First-principles data

At the TPSS level, orthorhombic IrV5 in Cmmm, No. 65 shows a density of states N(E) averaged over approximately E_F ± 0.2 eV of 0.667 states/eV per atom.
According to HSE06 hybrid DFT, tetragonal AlLaSn in P4/nmm, No. 129 has a density of states N(E) averaged over approximately E_F ± 0.2 eV of 0.538 states/eV per atom.
At the DFT (PBEsol) level, hexagonal InPtSc in P-62m, No. 189 shows a density of states N(E) averaged over approximately E_F ± 0.2 eV of 0.660 states/eV per atom.
According to TPSS, cubic V4WZr in F-43m, No. 216 has a density of states N(E) averaged over approximately E_F ± 0.2 eV of 1.493 states/eV per atom.
According to DFT (PBEsol), La2ZnSi in Amm2 (on the lattice of La2AlSi) has a density of states N(E) averaged over approximately E_F ± 0.2 eV of 0.899 states/eV per atom, an average v_F of 2.312 10⁵ m/s, an orientationally averaged unscreened plasma frequency of 2.265 eV and a direction-averaged ρλ of 31.69 10⁻¹⁶ Ω m².
At the optB88-vdW level, orthorhombic CN3Nb2Zr2 in Cmmm, No. 65 shows a density of states N(E) averaged over approximately E_F ± 0.2 eV of 0.346 states/eV per atom.
At the PBEsol+SOC level, Sr2PtCu in R3m shows a density of states N(E) averaged over approximately E_F ± 0.2 eV of 0.702 states/eV per atom.
At the LDA (VWN) level, monoclinic In7Sn3 in C2/m, No. 12 shows a density of states N(E) averaged over approximately E_F ± 0.2 eV of 0.485 states/eV per atom.
According to DFT-LDA, Mg2Pd2Sn in Immm has a density of states N(E) averaged over approximately E_F ± 0.2 eV of 0.400 states/eV per atom.
According to HSE06 hybrid DFT, Pb4CGe3 in P-4m2 (-1.5% biaxial strain in the (001) plane) has a density of states N(E) averaged over approximately E_F ± 0.2 eV of 0.193 states/eV per atom, a strain energy per atom of 3.136 meV/atom and a ⟨σ_∥⟩ (tension positive) of -1.212 GPa.
According to DFT-LDA, SnSi3 in Pmma (-2% uniaxial strain along [001]) has a density of states N(E) averaged over approximately E_F ± 0.2 eV of 0.108 states/eV per atom.
According to DFT (PBEsol), tetragonal AlMo2 in I4/mcm, No. 140 has a density of states N(E) averaged over approximately E_F ± 0.2 eV of 0.746 states/eV per atom, a G_VRH of 97.92 GPa, an isotropic Young's modulus in the Voigt–Reuss–Hill (VRH) scheme of 253.7 GPa, an elastic stiffness c11 of 317.9 GPa, an elastic stiffness c12 of 177.3 GPa and an elastic stiffness c13 of 128.8 GPa.
At the optB88-vdW level, hexagonal B6ScV2 in P6/mmm, No. 191 shows a density of states N(E) averaged over approximately E_F ± 0.2 eV of 0.328 states/eV per atom.
According to SOGGA, trigonal C4TaTi2W in P3m1, No. 156 has a density of states N(E) averaged over approximately E_F ± 0.2 eV of 0.592 states/eV per atom.
At the DFT-LDA level, tetragonal Si2TiZr2 in P4/mbm, No. 127 (on the lattice of TiTa2Si2) shows a density of states N(E) averaged over approximately E_F ± 0.2 eV of 0.844 states/eV per atom.
According to DFT (PBEsol), tetragonal Ni6WZn in P4/mmm, No. 123 (+2% biaxial strain in the (001) plane, other dimensions held) has a density of states N(E) averaged over approximately E_F ± 0.2 eV of 0.305 states/eV per atom, a strain energy per atom of 13.60 meV/atom and a ⟨σ_∥⟩ (tension positive) of 9.242 GPa.
At the mBEEF level, WTi4C5 in P-6m2 shows a density of states N(E) averaged over approximately E_F ± 0.2 eV of 0.391 states/eV per atom.
According to DFT (PBEsol), CaAg3B in P-6m2 has a density of states N(E) averaged over approximately E_F ± 0.2 eV of 0.406 states/eV per atom, a G_VRH of 23.25 GPa, an isotropic Young's modulus in the Voigt–Reuss–Hill (VRH) scheme of 63.70 GPa, an elastic stiffness c11 of 156.3 GPa, an elastic stiffness c12 of 75.41 GPa and an elastic stiffness c13 of 53.49 GPa.
According to DFT (PBEsol), trigonal Al2C2Ti3V in P3m1, No. 156 (remark: doubtful: the average over energy may be far from the value at the Fermi level itself, and can even change the other way) has a density of states N(E) averaged over approximately E_F ± 0.2 eV of 0.425 states/eV per atom.
According to r2SCAN meta-GGA, tetragonal AuCuHf in P4/nmm, No. 129 has a density of states N(E) averaged over approximately E_F ± 0.2 eV of 0.458 states/eV per atom, an orientationally averaged unscreened plasma frequency of 2.973 eV, an in-plane Drude plasma frequency of 3.268 eV, a ħω_p,c of 2.268 eV, a direction-averaged ρλ of 22.42 10⁻¹⁶ Ω m² and a ρλ perpendicular to the c-axis of 18.48 10⁻¹⁶ Ω m².
At the DFT-LDA level, tetragonal AlCuPt2 in I4/mmm, No. 139 shows a density of states N(E) averaged over approximately E_F ± 0.2 eV of 0.238 states/eV per atom, an average v_F of 9.682 10⁵ m/s and a relative energy E_rel (reference: P4/mmm structure) of -3.83 meV/atom.
At the DFT (PBEsol) level, Cd2SnSiAs4 in I-42m (+3.6% uniaxial strain along [100], other dimensions held) shows a density of states N(E) averaged over approximately E_F ± 0.2 eV of 0.125 states/eV per atom, a strain energy per atom of 7.977 meV/atom and a uniaxial normal stress (compression negative) of 2.700 GPa.
According to DFT (PBEsol), Nb5Ru in P4/mmm (+1.6% uniaxial strain along [100]) has a density of states N(E) averaged over approximately E_F ± 0.2 eV of 0.771 states/eV per atom, a strain energy per atom of 2.614 meV/atom and a uniaxial normal stress (compression negative) of 2.906 GPa.
According to LAK, SrGa2Bi in P4/mmm (on the lattice of SrSn2Bi) has a density of states N(E) averaged over approximately E_F ± 0.2 eV of 0.400 states/eV per atom.
According to r²SCAN+SOC, tetragonal GaPtRh2 in P4/mmm, No. 123 has a density of states N(E) averaged over approximately E_F ± 0.2 eV of 0.740 states/eV per atom and an average v_F of 4.033 10⁵ m/s.
According to OFR2, MnFe in P-6m2 has a density of states N(E) averaged over approximately E_F ± 0.2 eV of 1.135 states/eV per atom and an average v_F of 3.520 10⁵ m/s.
At the HSEsol+SOC level, tetragonal ordered Mg0.5Zn0.5Ti in P4mm, No. 99 shows a density of states N(E) averaged over approximately E_F ± 0.2 eV of 0.503 states/eV per atom and an average v_F of 4.294 10⁵ m/s.
According to DFT-LDA, cubic BCu6Mg2 in Fm-3m, No. 225 has a density of states N(E) averaged over approximately E_F ± 0.2 eV of 0.254 states/eV per atom.
At the vdW-DF-cx level, tetragonal BCNi4 in P4/mmm, No. 123 shows a density of states N(E) averaged over approximately E_F ± 0.2 eV of 0.262 states/eV per atom.
According to HISS, trigonal MoNV in P31m, No. 157 has a density of states N(E) averaged over approximately E_F ± 0.2 eV of 0.482 states/eV per atom.
According to r2SCAN meta-GGA, tetragonal Cd3Pt in P4/mmm, No. 123 has a density of states N(E) averaged over approximately E_F ± 0.2 eV of 0.312 states/eV per atom, a G_VRH of 14.79 GPa, an isotropic Young's modulus in the Voigt–Reuss–Hill (VRH) scheme of 41.91 GPa, an elastic stiffness c11 of 102.0 GPa, an elastic stiffness c12 of 70.46 GPa and an elastic stiffness c13 of 79.11 GPa.
According to HSEsol, orthorhombic CoGaMoRh5 in Pmmm, No. 47 has a density of states N(E) averaged over approximately E_F ± 0.2 eV of 0.370 states/eV per atom.